With r2SCAN, we obtain for the vacancy-B pair (V_Ga–B_Ga) in zinc-blende GaAs (Cs-symmetric defect, net charge -1) a ⟨d(B–As)⟩ (defect B, 4 neighbors, 64-site cell, 1 k-point) of 2.169 Å and a total spin magnetic moment of 2 μB.